Calculated properties

baddeleyite (ZrO2), zirconium-site calcium complexed with a vacancy on the oxygen sublattice (Ca(Zr)–V(O)), charge -1, spin 1/2, on the O site with 3 Zr at a mean 2.09 Å, about C1 symmetry, nucleus: Zr with 6 O at 2.05 to 2.27 Å, 3.48 Å from the atom with the most spin | DD-PBE0 on HSE06 geometries (remark: not checked against measurements) | quadrupole coupling eQVzz/h of ⁹¹Zr -45.7 MHz
CuAl (C2/m), interstitial N next to a vacancy of Cu, vacancy on the 2a Cu site, cell with β = 125° | RPBE + defect scattering theory (remark: not checked against measurements) | residual resistivity in the dilute limit (averaged over directions) 24.5 μΩ cm per at.%
OH-terminated SiO2(101) (α-cristobalite, single silanols, 4.9 OH nm⁻²), etch step (*NH)Si(CH3)3 + HCl(g) → *NH2 + SiCl(CH3)3(g) (HCl breaking the last Si-N back bond), in-plane cell area of 1.63 nm² | transition-state theory on HSE06-D3(BJ)//r²SCAN+rVV10 with a CCSD(T) cluster correction (remark: r2SCAN+rVV10 missed its lab check on barriers; a higher saddle may lie on the way; the saddle covers only a later part of the step) | log10 of the rate of crossing the barrier in s⁻¹ (from the gas at 1 Torr, per free site, 25 °C) -6.6 | log10 of the rate of crossing the barrier in s⁻¹ (from the gas at 1 Torr, per free site, 250 °C) -3.1 | log10 of the rate of crossing the barrier in s⁻¹ (from the gas at 1 Torr, per free site, 600 °C) -1.2 | log10 of the rate constant of crossing the barrier in s⁻¹ (from the adsorbed state, 25 °C) -6.0 | log10 of the rate constant of crossing the barrier in s⁻¹ (from the adsorbed state, 250 °C) 2.0 | log10 of the rate constant of crossing the barrier in s⁻¹ (from the adsorbed state, 600 °C) 6.3
O dangling bond (backed by three Hf) near the interface of amorphous HfO2 on monolayer WS2, 1.9 Å into the a-HfO2 from interface 1 | HSE06+D3(BJ) (remark: one site in one model; one charge is only metastable; the glass itself may hold the carrier; this method missed its lab check) | mass-weighted displacement ΔQ between the charge states (0/-1) 7.3 amu^½ Å